DFT (r2SCAN) gives Fe5Si (Cmmm) a mean Bader charge (Fe) of 0.05 e and a mean Bader charge (Si) of -0.25 e.